First-principles data

compound  case  theory  remark  principal ¹¹⁹Sn hyperfine coupling constant of smallest magnitude [MHz]  A(¹¹⁹Sn) principal value (middle in magnitude) [MHz]  largest-magnitude ¹¹⁹Sn A-tensor principal component [MHz]
cassiterite (SnO2)  native O interstitial (O_i), charge +1, spin 1/2, about C1 symmetry, nucleus: Sn with 7 O at 1.94 to 2.34 Å, 2.28 Å from the atom with the most spin  hybrid DFT (HSE06)  the isotropic part lacks core polarization  -7.07  -8.13  -8.39